Simulation summary

Compound & Space group & Case & Functional & Remark & ⁹¹Zr anisotropic hyperfine coupling constant b (A∥ = a + 2b) [MHz] \\
\hline
monoclinic ZrO2 & P21/c & Sc on Zr's site next to a vacancy of O, charge 0, spin 1/2, on the O site with 3 Zr at a mean 2.09 Å, about C1 symmetry, nucleus: Zr with 6 O at 2.04 to 2.26 Å, with the most spin & DD-PBE0 on HSE06 geometries & hardly checked against measurements for such a metal; the orbital term is left out, and may be large; the isotropic part lacks core polarization & -14.9 \\